Computed values

We ran BEEF-vdW on a (100)-oriented surface of BaZnTiSe$_{4}$ (P4/nbm) (slab thickness = 16.3 Å) and found that its valence band maximum below the vacuum level is 6.07 eV.